## amorphous Ga-Zn oxide (Ga:Zn = 2:1), O atom (bonded to 3 Ga at 1.83 to 1.93 Å), defect-free, quenched sample 2
LAK on r2SCAN geometries results
remark: such values missed their lab check; a learned potential made the glass
¹⁷O QCC (C_Q): 3.38 MHz

## Cu (Fm-3m), free-standing (100) slab, 1.07 nm thick,, 6 monolayers
PBEsol on rescaled r2SCAN geometries results
remark: not checked against measurements
excess energy with respect to bulk at 0 K: 0.235 eV/atom
excess energy normalized by the nominal surface area at 0 K: 1.78 J m-2

## reaction B2* → 2 B* on Ru/Si-terminated CsCl-type RuSi(110)
rev-vdW-DF2 results
remark: not checked against measurements
energy change of the surface reaction, each species adsorbed on its own: 0.39 eV

## IrAl (Pm-3m), Ru_Al center
PBEsol + defect scattering theory results
remark: not checked against measurements; may not be converged with the cell's size; spin-orbit coupling would change it
residual resistivity per atomic percent in the dilute limit: 35.3 μΩ cm per at.%

## Mg-Si co-doped h-BN-like AlN (25% Mg, 25% Si of cation sites), constrained to be planar, σ = 0, single SQS configuration, Al₂₄Mg₁₂Si₁₂N₄₈
DFT-r2SCAN results
remark: the same calculation in HSE06 missed its lab check
computed band-gap energy (counting any defect levels): 2.73 eV

## gaseous Ta(iBu)F4
PBE0-D3(BJ) results
distance from the central Ta to the ligand C atom: 2.122 Å
min. d(Ta-F) (central atom–ligand): 1.851 Å
r_max(Ta–F), central atom to ligand: 1.878 Å
IAO charge on the central Ta: 2.08 e
q_Bader(Ta), central atom: 3.01 e

## Mo(110)-(2×1) with 0.5 ML of O in threefold hollow sites, C atom (bonded to 2 H, C and Al; C-C 1.53 Å, C-Al 2.03 Å) of intact adsorbed AlEt3, 0.89 nm⁻² coverage
PBEsol ΔSCF on r2SCAN+rVV10 geometries results
remark: its lab check passed, but had no case like this; at best metastable, as a reacted form is lower
binding energy of the C 1s photoemission line (zero at the Fermi level, calibrated using one measured line): 283.14 eV

## AlOF in amorphous form, reaction Al* + 3 F* + 3 CH3OH(g) → Al vacancy + Al(OCH3)3(g) + 3 HF(g) at a top Al atom (originally bonded to 4 F and 2 O), with surface reconstruction, 1.39 nm² surface cell
r2SCAN+rVV10 results
remark: this method missed its lab check on which materials etch; one site of one small amorphous model
net reaction energy per atom removed: 7.14 eV

## NH₂/NH-terminated amorphous Si₃N₄ (4.3 NH₂/nm², 4.3 NH/nm²), reaction NH2* + phenol → OPh* + NH3, at a gas pressure of 10 Pa, in a 1.16 nm² simulation cell
transition-state theory on HSE06-D3(BJ)//r2SCAN+rVV10 results
remark: not checked against measurements; its edge-sharing tetrahedra may be unusually reactive; one patch of a glass that a learned potential made; the slab has a lower form; with estimated vibrations
Arrhenius activation energy of the gaseous product's desorption step, 250 °C: 0.48 eV
log10 k_des (k_des in s⁻¹) for the gaseous product at 250 °C: 11.6

## wurtzite GaN (P63mc), Co on Ga's site, charge 0, spin 2, about Cs symmetry, nucleus: Ga with 4 N at 1.94 to 1.95 Å, 3.18 Å from the atom with the most spin, mean of 2 alike, the lower in isotropic coupling's size of 2 such
DD-PBE0 on HSE06 geometries results
remark: the isotropic part lacks core polarization
isotropic hyperfine parameter a(⁶⁹Ga): 1.47 MHz
axial hyperfine coupling constant b of ⁶⁹Ga (with A∥ = a + 2b): 0.85 MHz

## Al₀.₆₇Sc₀.₃₃N (wurtzite), Si content 6.25% of cation sites, compensating cation vacancies 2.08% of cation sites, zero stress, single Al₂₈Sc₁₆Si₃N₄₈ SQS, lowest-energy unconstrained switching path found, 48 f.u. reversed
DFT (LDA) results
remark: not checked against measurements
ΔE_sw (switching barrier): 52.8 meV per formula unit

## diamond cubic Si (Fd-3m), Se_Si center, charge state +2, free-carrier scattering neglected
r2SCAN + T-matrix and Boltzmann transport results
remark: this method missed its lab check on dopants that give free carriers
defect density threshold for 10% suppression of κ_ph at T = 300 K: 6.5e+18 per cm³
defect density threshold for 50% suppression of κ_ph at T = 300 K: 1.2e+20 per cm³